{"compound": "FePt6Pd", "space_group": "I4/mmm", "method": "PBEsol+DMFT", "computed E_gap [eV]": 0.00}
{"compound": "VSnNbS6", "space_group": "R3", "method": "r2SCAN+D3(BJ)", "computed E_gap [eV]": 0.00}
{"compound": "Ta-Co-Ni-Ga compound TaCoNiGa", "space_group": "#131", "method": "PBEsol+DMFT", "computed E_gap [eV]": 0.00}
{"compound": "Fe-Pt-Ni compound Fe4Pt5Ni", "space_group": "#123", "system": "at 1.5 GPa", "method": "DFT (LDA)", "computed E_gap [eV]": 0.00}
{"compound": "Sb3S2", "space_group": "#139", "method": "DFT-HSE06", "computed E_gap [eV]": 0.00}
{"compound": "ScBiH2ClI3", "space_group": "#156", "method": "HSE06+D3", "computed E_gap [eV]": 1.19}
{"compound": "Ca-Ag-Al-Sn compound Ca2Ag2AlSn3", "space_group": "#8", "system": "at 0.5 GPa", "method": "DFT-HSE06", "computed E_gap [eV]": 0.00}
{"compound": "In3Al2Sb3As2", "space_group": "#8", "method": "revPBE0", "computed E_gap [eV]": 1.45}
{"compound": "zirconium tin platinum sulfide ZrSn2PtS8", "space_group": "#156", "method": "DFT-HSE06", "computed E_gap [eV]": 1.39}
{"compound": "rubidium sodium chromium iodide Rb2NaCrI6", "space_group": "#164", "method": "DFT-HSE06", "computed E_gap [eV]": 2.02}
{"compound": "iron cobalt silicide Fe6CoSi", "space_group": "#123", "system": "+1.5% isotropic strain within the (110) plane", "method": "DFT-PBEsol", "computed E_gap [eV]": 0.00}
{"compound": "Fe-Pt-Pd-Ir compound FePtPd3Ir3", "space_group": "#25", "system": "120° spin spiral", "method": "DFT (LDA)", "computed E_gap [eV]": 0.00}
{"compound": "β-ZnMoO4", "lab value": "band gap = 3.22 eV (wolframite)", "method": "DFT-HSE06", "computed E_gap [eV]": 3.72}
{"compound": "ZrPdSb", "space_group": "Pnma", "method": "DFT-PBEsol", "computed E_gap [eV]": 0.00}
{"compound": "TiSeTe", "space_group": "#11", "method": "PBEsol+DMFT", "computed E_gap [eV]": 0.00}
{"compound": "lanthanum molybdenum nitride LaMoN3", "space_group": "#11", "system": "-2% isotropic strain within the (001) plane", "method": "GAM", "computed E_gap [eV]": 1.37}